Simulation summary

Within HSE06 + Boltzmann transport with a constant relaxation time, C15 Laves phase BaPt₂ (r2SCAN-optimized geometry) (remark: the same calculation in r2SCAN missed its lab check on Hall coefficients for a constant mean free path; the mean Hall coefficient's sign depends on the scattering that is assumed) is found to have an ordinary Hall coefficient R_0 in the weak-field limit at 295 K (negative for electron-like carriers) of 8.07 ×10⁻¹⁰ m³/C.
Within r2SCAN+rVV10, the polar Pca2₁ phase of ZrO₂ with 12.5 cat.% Lu and 12.5 cat.% Nb (all stresses relaxed to zero, one SQS model Zr₂₄Lu₄Nb₄O₆₄, homogeneous (not domain-wall) switching with polar and spacer layers swapped) (remark: another path to the same state is lower) is found to have a volume per cation at the transition state of 36.44 Å3 and a calculated bandgap energy (at the transition state) of 3.9 eV.
cleavage of the HNC–H bond in gas-phase HCNH (parent molecule: iminomethyl radical) was studied in ωB97M-V//ωB97X-D3(BJ) (remark: not checked against measurements), where its bond dissociation energy (BDE) at 0 K equals 1.31 eV.
The reaction Br* + H* → HBr(g) (recombinative desorption) at an atom of a step's edge and a top atom bonded to it (Si-Br and C-H) on 4H-polytype SiC, (0001̄) surface with bilayer steps, remaining dangling bonds terminated by H (lateral cell area of 2.62 nm²) was studied in ωB97M-V//r2SCAN+rVV10 (remark: r2SCAN+rVV10 missed its lab check on barriers; the saddle may be that of another motion), where its E_act equals 3.70 eV, its E_b,rev referenced to the adsorbed products equals -0.03 eV and its maximum uphill energy along the full pathway through desorption, from any state to any later one equals 4.03 eV.
Within optB88-vdW//rev-vdW-DF2, the reaction CNH* → NH* + C* on Si-terminated tetragonal MoSi2(112) (remark: not checked against measurements; the surface itself rearranges) is found to have a ΔE_rxn (species adsorbed separately) of -0.34 eV.
The point defect Au_Ga in indium gallium zinc oxide (space group P2/m) (Ga and Zn ordered in rows, charge +1, spin 1/2, about Cs symmetry, nucleus: Zn with 4 O at 1.95 to 2.00 Å, 2.0 Å from the atom with the most spin, mean of 2 alike) was studied in DD-PBE0 on HSE06 geometries (remark: the sign means little, as η is near 1), where its ⁶⁷Zn quadrupolar coupling constant C_Q equals 9.66 MHz.
gaseous RuO4 (name: ruthenium tetroxide) was studied in B2GP-PLYP-D3(BJ)//ωB97X-D3(BJ) (remark: the double hybrid and the other functionals disagree), where its VIE equals 14.03 eV.
The reaction Ru(tmm)(CO)3 → Ru(tmm)(CO)2* + CO* (Ru(tmm)(CO)3 = tricarbonyl(trimethylenemethane)ruthenium) at a full inhibitor layer of trimethylamine (bound by NMe3 → C3H8N* + ½ H2; 3.2 per nm²), less one molecule per cell, on bare Ru(0001) slab (supercell area 1.57 nm², p_gas = 10 Pa) was studied in transition-state theory on optB88-vdW//r2SCAN+rVV10 (remark: not checked against measurements; from a constrained structure, not a true saddle; the inhibitors move aside, over an unknown barrier; the top may be a constrained point on the way into the layer; with estimated vibrations), where its log10 of the rate constant from the adsorbed state in s⁻¹ at 250 °C equals 5.5.
H₂ on the Si-terminated PtSi(011) surface (axes b < a < c) was studied in optB88-vdW//rev-vdW-DF2 (remark: the same calculation in rev-vdW-DF2 missed its lab check on binding energies), where its adsorption Gibbs free energy ΔG_ads(T, p) at T = 200 °C and p = 10 Pa, harmonic approximation equals 0.64 eV, its adsorption Gibbs free energy ΔG_ads(T, p) at T = 300 °C and p = 10 Pa, harmonic approximation equals 0.78 eV and its adsorption Gibbs free energy ΔG_ads(T, p) at T = 400 °C and p = 10 Pa, harmonic approximation equals 0.91 eV.
Within optB88-vdW on rev-vdW-DF2 geometries, an ordered monolayer of the silanetriol C12H28O3Si (O-H* + R-Si(OH)3 → O-Si(OH)2R* + H2O, R = dodecyl) on α-cristobalite SiO₂(101) with 4.9 Q³ silanols per nm² (areal density 2.45 nm⁻², 1-molecule supercell) (remark: not checked against measurements; the silanes aren't cross-linked) is found to have a per-molecule reaction energy ΔE_r (from the uncoated surface and gaseous reactant, ΔE_r < 0 favorable) of -2.04 eV.
Within HSE06 on r2SCAN geometries, an In atom (neighbours O at 2.09, 2.12, 2.19, 2.20, 2.33 and 2.38 Å; nearest metal Ga at 3.26 Å; 6.25 Å from the defect) at an O vacancy holding one H (charge 0; as H on metal; the missing O was bonded to 1 In and 2 Ga; nearest metals Ga at 1.6 Å, Ga at 1.7 Å, In at 2.9 Å, Ga at 3.1 Å and Ga at 3.2 Å) in In-Ga-O in the amorphous phase (In:Ga at. ratio 1:2) (remark: not checked against measurements; a learned potential made the glass; this method's Ga and In couplings were 30 to 70% too small in two measured radicals; the isotropic part lacks core polarization; this form is never the stable one in HSE06) is found to have a Fermi contact term for ¹¹⁵In of 54.3 MHz, a ¹¹⁵In HFCC (smallest-magnitude principal component) of 51.8 MHz, a principal value of A(¹¹⁵In) with the second-largest magnitude of 52.1 MHz and a principal hyperfine parameter A_ii of ¹¹⁵In (largest in magnitude) of 58.9 MHz.
Within ωB97M-V//ωB97X-D3(BJ), the H-loss channel forming PH₂PH⁻ in DEA to gaseous P₂H₄ (parent molecule: diphosphane) (remark: not checked against measurements) is found to have a thermodynamic threshold (T = 0 K) of 1.79 eV.
An O atom (bonded to 1 In, 1 Ga and 1 Zn; 3.55 Å from the defect) at an O vacancy (charge +2; the missing O was bonded to 2 In and 2 Zn; nearest metals Zn at 2.2 Å, Zn at 2.4 Å, In at 2.5 Å, In at 2.7 Å and Ga at 2.9 Å) in non-crystalline In–Ga–Zn oxide with [In]:[Ga]:[Zn] = 2:1:1 was studied in LAK on r2SCAN geometries (remark: such values missed their lab check; a learned potential made the glass; includes a lasting rearrangement of the glass), where its nuclear quadrupole coupling constant C_Q of ¹⁷O equals 5.16 MHz.
The reaction PH3(g) → PH2* + H* (dissociative adsorption; PH2 goes to the Si atom and H to the As atom) at the two atoms of one dimer (bare Si and bare As) on clean Si(001)-2×1 (2.36 nm² cell) was studied in transition-state theory on r2SCAN+rVV10 (remark: this method missed its lab check on barriers; a higher saddle may lie on the way; the adsorbed state is at another site), where its log10 k (s⁻¹) for barrier crossing from the adsorbed state, 400 °C equals 3.2, its log10 k (s⁻¹) for barrier crossing from the adsorbed state, 600 °C equals 5.3, its log10 k (s⁻¹) for barrier crossing from the adsorbed state, 800 °C equals 6.7 and its log10 k (s⁻¹) for barrier crossing from the adsorbed state, 1000 °C equals 7.6.
the first transition state in the aqueous cleavage of the Si-N bond of Si(NHSiH3)2F-NHSiH3 (a cluster model of silicon nitride) by water (helped by H3PO4) (3 further explicit waters, etchant at 1 mol/L, associative path; at this point: Si-O forms) was studied in B3LYP-D4/C-PCM (remark: the vibrations don't confirm a saddle), where its Si-N bond distance (bond to the leaving group) equals 1.722 Å, its magnitude of the imaginary frequency ν‡ equals 30 cm^-1, its internuclear distance of the nascent Si–O bond equals 2.695 Å and its bond angle between the attacking and departing groups equals 76 °.
wurtzite-structure AlN with 4.17% of its cation sites occupied by Lu (σ = 0, Al₄₆Lu₂N₄₈ SQS (one configuration), homogeneous P reversal, wurtzite → h-BN-like → inverted wurtzite) was studied in LDA (remark: not checked against measurements), where its ferroelectric switching barrier equals 182.7 meV per formula unit, its energy difference between the reversed and initial states at fixed dopant positions equals 0.0 meV per formula unit and its ½ΔP on switching, c-axis component equals 133.0 μC/cm2.